DFT results

formula, symmetry, system, theory, remark, electron affinity (EA) [eV], measured
ordered WS1.5Te0.5, "Cm, No. 8", "2D slab, 2 layers", r2SCAN+D3(BJ), doubtful, 5.3, -
alpha-PbO2-type SnO2, Pbcn, "(110) surface, 7.3 Å film", r2SCAN, -, 5.6, SnO2 (P42/mnm): electron affinity 4.45 eV
AlGaSSe, "P3m1, No. 156", "2D slab, 4 layers", rVV10, doubtful, 3.6, -
CuMnSe3Sr(110) slab, "Cmcm, No. 63", 3.7 Å film, HSE06, -, 4.7, -
SrH4N2, I41/amd, "(110) surface, 9.6 Å film", HSE06, -, 1.4, -
Ca2CdI6, "C2/m, No. 12", "2D slab, 3 layers", HSE06+D3, -, 3.6, -
S3Ti, -, "Ti(S)^0 (4-fold site) in a sheet, 32-atom cell", r2SCAN, doubtful, 5.9, -
ClF2GeK(010) slab, "P2_1/m, No. 11", 8.8 Å film, HSE06, -, 1.9, -
O4RhTa(001) slab, "P2/c, No. 13", 7.7 Å film, HSE06, -, 5.0, -
NiGeO3, R-3, "(11-20) surface, 4.9 Å film", HSE03, -, 4.8, -
Ca2MgN4W(010) slab, "Pmn2_1, No. 31", 12.8 Å film, HISS, -, 1.1, -
Cs2H2S4Th(110) slab, "P-1, No. 2", 6.5 Å film, HSE06, -, 1.8, -
HISr, -, 2D slab, HSE06, -, 2.2, -
AsHLi2Sr(100) slab, "Cmcm, No. 63", 4.2 Å film, PBEsol, -, 2.0, -
RbCoBiCl6, P312, "(11-20) surface, 10.0 Å film", HISS, -, 3.3, -
ordered Mg0.5Zn0.5S(001) slab, "Pnma, No. 62", 13.7 Å film, LDA, -, 3.7, -
O6Ta2V(100) slab, "P4_2/mnm, No. 136", 9.5 Å film, r2SCAN, not the ground state, 4.8, -
VN, I41md, "(110) surface, 7.5 Å film", HISS, -, 2.5, -
BeLiN(001) slab, "P2_1/c, No. 14", 7.1 Å film, PBEsol, -, 3.7, -
Sb2S3, P21/c, "sheet, 2 layers", r2SCAN+rVV10+SOC, -, 3.9, -
IrKS2, -, "(11-20) slab, about 11 Å thick (on the ordered crystal's own axes), with Rb for the outermost K", HSE06, -, 2.2, -
RuTlF6, R-3m, "(11-20) surface, 7.7 Å film", PBEsol, -, 6.7, -
Ag2CdSiS3Te, Cm, "(010) surface, 7.9 Å film", optB88-vdW, -, 4.1, -
BeMgSe2(010) slab, "Cm, No. 8", 7.7 Å film, PBEsol, -, 3.2, -